{"formula": "OsMg2H6", "sg": "R-3", "xc": "DFT-r2SCAN", "theoretical band gap [eV]": 3.84}
{"formula": "PtAg2Br6", "sg": "P-3", "xc": "DFT-HSE06", "theoretical band gap [eV]": 1.90}
{"formula": "AlYGeO5", "sg": "Pbam", "xc": "DD-RSH-CAM with spin-orbit coupling", "theoretical band gap [eV]": 7.48}
{"formula": "ZrHfO2Se2", "sg": "P4mm", "xc": "DFT-HSE06", "theoretical band gap [eV]": 2.22}
{"formula": "Ta2CuNaN4", "sg": "P-3m1", "xc": "DFT-HSE06", "theoretical band gap [eV]": 1.87}
{"formula": "Y2MoO6", "sg": "I41/acd", "xc": "DFT-HSE06", "theoretical band gap [eV]": 3.99}
{"formula": "Na2GeO3", "sg": "Cmc21", "xc": "G0W0 with spin-orbit coupling", "theoretical band gap [eV]": 6.33}
{"formula": "Zr2Se", "sg": "P63/mmc", "xc": "r2SCAN+D4", "theoretical band gap [eV]": 0.00}